Formula	Symmetry	System	Functional	Remark	Result
AlN	P6_3mc, #186	(0001) I1 intrinsic stacking fault	PBEsol on r2SCAN geometries	not checked against measurements	planar fault energy 97.0 mJ/m²
AlAs	F-43m, #216	three-layer twin on (111), both interfaces combined	r2SCAN	not checked against measurements	planar fault energy 24.0 mJ/m²; unrelaxed fault energy 24.9 mJ/m²
CdSe	P6_3mc, #186	(0001) I1 intrinsic stacking fault	LDA on r2SCAN geometries	not checked against measurements	planar fault energy -3.1 mJ/m²
Mo	Im-3m, #229	coherent twin interface on the (112) plane, 3% out-of-plane tensile strain, with work against the resulting constant stress counted in the energy	r2SCAN	not checked against measurements	planar fault energy 548 mJ/m²
TiC	Fm-3m, #225	(111) CTB centred on an anion layer	RPBE on r2SCAN geometries	not checked against measurements	planar fault energy 1557 mJ/m²
Hf	P6_3/mmc, #194	coherent twin interface on the (10-11) plane	RPBE on r2SCAN geometries	not checked against measurements	planar fault energy 169 mJ/m²
ISF in GaAs0.917Bi0.083 (zinc blende, random alloy, (111) fault plane)	-	without solute segregation	PBEsol on r2SCAN geometries	the same calculation in r2SCAN missed its lab check	fault energy per unit area 47.4 mJ/m²
GaN	P63mc	inversion domain boundary of the type IDB* on (11-20)	r2SCAN	not checked against measurements	planar fault energy 375 mJ/m²
BeO	P6_3mc, #186	T2-type planar fault (I3) lying on (0001)	PBEsol on r2SCAN geometries	not checked against measurements	planar fault energy 67.0 mJ/m²
WSi2	I4/mmm, #139	(110)-plane stacking fault, R = 1/4[1-11], strain along the fault normal ε = −3%, incl. work against the constant normal stress	PBEsol on r2SCAN geometries	the same calculation in r2SCAN missed its lab check	planar fault energy 361 mJ/m²
C	Fd-3m	coherent twin boundary on (111), with 10×10²⁰ free holes per cm³	r2SCAN	not checked against measurements	planar fault energy 121 mJ/m²
CdTe	F-43m, #216	intrinsic SF on (111)	LDA on r2SCAN geometries	-	planar fault energy 14.4 mJ/m²
ZnS	P63mc	inversion domain boundary of the type IDB* on (10-10), after sliding sideways from the ideal structure	HSE06 on r2SCAN geometries	not checked against measurements	planar fault energy 146 mJ/m²
GaP	F-43m	inclusion of four hexagonally stacked layers on (111), both faces together	r2SCAN	not checked against measurements	planar fault energy 97.8 mJ/m²; unrelaxed fault energy 102 mJ/m²
BN	P6_3mc, #186	extrinsic-type stacking fault on the (0001) plane	PBEsol on r2SCAN geometries	not checked against measurements	planar fault energy -307 mJ/m²
BAs	F-43m, #216	(110) antiphase boundary, with in-plane displacement from the ideal configuration, normal strain ε⊥ = +3%, including work against constant σ⊥	HSE06 on r2SCAN geometries	not checked against measurements	planar fault energy 327 mJ/m²
SiC	F-43m	antiphase boundary on (110), after sliding sideways from the ideal structure	PBEsol on r2SCAN geometries	not checked against measurements	planar fault energy 2008 mJ/m²
Rh	Fm-3m, #225	embedded four-layer slab with hexagonal stacking on (111), both interfaces combined	r2SCAN	not checked against measurements	planar fault energy 519 mJ/m²; unrelaxed fault energy 521 mJ/m²
ZnSe	F-43m, #216	intrinsic SF on (111), 10×10²⁰ e⁻/cm³ in the conduction band	PBEsol on r2SCAN geometries	not checked against measurements	planar fault energy 27.4 mJ/m²
Pt	Fm-3m, #225	coherent twin interface on the (111) plane	RPBE on r2SCAN geometries	not checked against measurements	planar fault energy 136 mJ/m²
InSb	F-43m	antiphase boundary on (110), after sliding sideways from the ideal structure	LDA on r2SCAN geometries	not checked against measurements	planar fault energy 194 mJ/m²
CoAl	Pm-3m, #221	(110) antiphase boundary, strain ε⊥ = −3% (compressive), shift vector 1/2[1-11], after in-plane sliding from the ideal registry, incl. work against constant stress σ⊥	LDA on r2SCAN geometries	the same calculation in r2SCAN missed its lab check	planar fault energy 1349 mJ/m²
Al3Sc	Pm-3m, #221	superlattice intrinsic stacking fault (SISF) on (111), R = 1/3[-1-12], strain along the fault normal ε = −3%, incl. work against the constant normal stress	RPBE on r2SCAN geometries	the same calculation in r2SCAN missed its lab check	planar fault energy 142 mJ/m²
Zr	P63/mmc	extrinsic stacking fault on (0001)	LDA on r2SCAN geometries	not checked against measurements	planar fault energy 229 mJ/m²
random fcc Al0.833Mg0.167 alloy with an intrinsic stacking fault on (111)	-	without solute segregation	r2SCAN	this method missed its lab check	fault energy per unit area 115 mJ/m²
basal I2 SF, (0001) plane, in a random A3-type Ru0.917Ti0.083 alloy	-	without solute segregation	PBEsol on r2SCAN geometries	the same calculation in r2SCAN missed its lab check	fault energy per unit area 506 mJ/m²
Ti	P6_3/mmc, #194	extrinsic-type stacking fault on the (0001) plane	LDA on r2SCAN geometries	not checked against measurements	planar fault energy 439 mJ/m²
Ge	Fd-3m, #227	extrinsic-type stacking fault on the (111) plane	HSE06 on r2SCAN geometries	not checked against measurements	planar fault energy 64.5 mJ/m²
InAs	F-43m, #216	(110) APB with an in-plane rigid-body translation, after a lateral shift from the ideal structure	r2SCAN	not checked against measurements	planar fault energy 507 mJ/m²
NbC	Fm-3m, #225	(111) CTB centred on an anion layer	LDA on r2SCAN geometries	not checked against measurements	planar fault energy 749 mJ/m²
ZnTe	F-43m, #216	coherent twin interface on the (111) plane, rotational twin, 2% biaxial compressive strain in-plane	r2SCAN	not checked against measurements	planar fault energy 7.3 mJ/m²
HfN	Fm-3m, #225	(111) CTB centred on an anion layer	RPBE on r2SCAN geometries	not checked against measurements	planar fault energy 931 mJ/m²